We ran DFT (r2SCAN) on the complex formed by antisite boron on the nitrogen sublattice and silicon on the boron site in h-boron nitride (space group P63/mmc, no. 194) (at the measured lattice, charge +1) (remark: such values missed their lab check, which had only other elements) and found that its B 1s initial-state CLS (binding-energy scale, perfect-crystal reference) of one atom at a distance of 1.1 Å from the defect centre is -1.63 eV, its initial-state B 1s BE shift vs. the perfect crystal (avg. of 2 atoms, 2.3 Å from defect center) is -0.49 eV, its initial-state B 1s BE shift vs. the perfect crystal (avg. of 2 atoms, 2.6 Å from defect center) is 0.94 eV, its mean B 1s BE shift vs. defect-free bulk in the initial-state approximation (2 atoms 3.0 Å from the defect centre, lower-valued of 2 groups at this distance) is 0.88 eV, its B 1s BE(defective) − BE(pristine), initial state only, single atom, higher-valued of 2 kinds of site at 3.0 Å from the defect centre is 1.72 eV and its initial-state B 1s BE shift vs. the perfect crystal (avg. of 2 atoms, 3.4 Å from defect center) is 1.65 eV.